## SrGe2As2 (R-3m), 2D slab, layer count 3
MGGAC results
ionization energy: 4.21 eV

## scheelite RbReO4, (001)-oriented surface, d_slab = 16.2 Å
BLYP results
ionization energy: 7.42 eV

## RhTeBr (P3m1), 2D slab, 1 monolayer
HISS results
remark: doubtful
ionization energy: 6.63 eV

## InGaNSb (Pmn2_1), (100)-oriented surface, d_slab = 5.7 Å
DFT-LDA results
ionization energy: 5.18 eV

## SrSbO2Cl (Cmcm), (100)-oriented surface, d_slab = 5.6 Å
HSE12 results
ionization energy: 7.05 eV

## CaSe2O5 (C2/c), (001)-oriented surface, d_slab = 8.0 Å
r2SCAN meta-GGA results
ionization energy: 6.62 eV

## Ni5O8 (C2/m), (100)-oriented surface, d_slab = 13.5 Å
r2SCAN meta-GGA results
remark: not the ground state
ionization energy: 5.53 eV

## Cd3SSeTe (Cc), (010)-oriented surface, d_slab = 7.5 Å
HSE06 hybrid DFT results
ionization energy: 6.09 eV

## CaMg5P4 (P-3m1), (11-20)-oriented surface, d_slab = 4.2 Å
BEEF-vdW results
ionization energy: 4.72 eV

## MgFeF4 (C2/c), (001) surface, 3.6 Å film
DFT (PBEsol) results
ionization energy: 5.15 eV

## InGa2BAs4 (R3m), (11-20)-oriented surface, d_slab = 7.8 Å
r2SCAN meta-GGA results
ionization energy: 5.07 eV

## Hg2ZnS3 (Cmc2_1), (100)-oriented surface, d_slab = 12.1 Å
r2SCAN+D3(BJ) results
ionization energy: 5.97 eV

## CuBiSeTe (R-3m), 2D slab, 1 monolayer
DFT-LDA results
ionization energy: 5.15 eV

## GaAl2As3 (Cmc2_1), (110)-oriented surface, d_slab = 12.0 Å
DFT (PBEsol) results
ionization energy: 5.31 eV

## MgHgTe2 (Pmn2_1), (100)-oriented surface, d_slab = 6.9 Å
HISS+SOC results
ionization energy: 5.82 eV

## CsCdTlCl6 (P312), (11-20)-oriented surface, d_slab = 10.2 Å
DFT (PBEsol) results
ionization energy: 7.25 eV

## MnPd2O6 (P-31m), 2D slab, layer count 2
rVV10 results
ionization energy: 7.66 eV

## Cs2PdH2 (Pnnm), (001)-oriented surface, d_slab = 10.8 Å
r2SCAN meta-GGA results
ionization energy: 2.85 eV

## CuIrS2 (R-3m), (11-20)-oriented surface, d_slab = 7.1 Å
HSE06 hybrid DFT results
ionization energy: 5.73 eV

## Hg2ZnTe3 (P3m1), (11-20) surface, 6.7 Å film
HSE06 hybrid DFT results
ionization energy: 5.47 eV

## KNa2Sb (Fm-3m), (110)-oriented surface, d_slab = 13.6 Å
rev-vdW-DF2 results
ionization energy: 3.44 eV

## Bi5SbS2Te7 (Cm), 2D slab, layer count 2
r2SCAN+rVV10 results
ionization energy: 5.41 eV

## CuGe3As4 (Pmn2_1), (110)-oriented surface, d_slab = 10.4 Å
r2SCAN meta-GGA results
ionization energy: 4.82 eV

## PdN2O6 (P2_1/c), 2D slab, layer count 2
optB88-vdW results
ionization energy: 7.14 eV